DFT results

formula & case & theory & remark & result \\
\hline
slab model of the tetragonal HfO$_2$ (112) surface (P42/nmc, free-standing, 8 cation layers) & indexed with a = 3.6 Å, b = 3.6 Å, c = 5.2 Å, O adatoms in a peroxo configuration, 1 per 36 Å² cell on each face & r2SCAN on r2SCAN+rVV10 geometries & not checked against measurements & surface energy (mean of both faces, relative to the crystal and free O2 at 0 K) 1.55 J/m²; energy relative to the bulk monoclinic (P21/c) phase and free O2 at 0 K 587.4 meV per cation; energy of the crystal that it was cut from relative to the bulk monoclinic (P21/c) phase 147.5 meV per cation; energy change from the bare film (per O added as a peroxide, taking up O2, negative if favorable) -0.644 eV; magnitude of the difference between its faces' vacuum levels 1.07 eV \\
substrate-free ZrO$_2$ film 10 cation layers thick, cut parallel to the (111) plane of the monoclinic P21/c crystal & clean surface & r2SCAN+rVV10 & not checked against measurements & surface energy (mean of both faces) 1.56 J/m²; energy relative to the bulk monoclinic (P21/c) phase 241.3 meV per cation; magnitude of the difference between its faces' vacuum levels 0.00 eV \\
6-cation-layer brookite TiO$_2$(001) slab in vacuum & O exchanged for NH on both surfaces at 2 per 50 Å² each, indexed to lattice parameters 9.2, 5.4 and 5.1 Å & r2SCAN on r2SCAN+rVV10 geometries & not checked against measurements & surface energy (mean of both faces, relative to the crystal and free NH3 and H2O at 0 K) 1.80 J/m²; energy change from the bare film (per O replaced by NH, taking up NH3 and giving off H2O, negative if favorable) 1.010 eV \\
vacuum-separated Hf$_{0.5}$Zr$_{0.5}$O$_2$ (011) slab containing 12 cation planes and constructed from the non-centrosymmetric orthorhombic structure (space group Pca2_1) & polarization along c, alternating Hf and Zr planes, 1×2 supercell, 1 O²⁻ moved from the negative to the positive surface per 75 Å² cell & r2SCAN on r2SCAN+rVV10 geometries & not checked against measurements & surface energy (mean of both faces) 1.64 J/m²; energy relative to the bulk monoclinic (P21/c) phase 375.0 meV per cation; energy of the crystal that it was cut from relative to the bulk monoclinic (P21/c) phase 54.6 meV per cation; vacuum level at the polarization's positive face minus that at its negative face -0.01 eV \\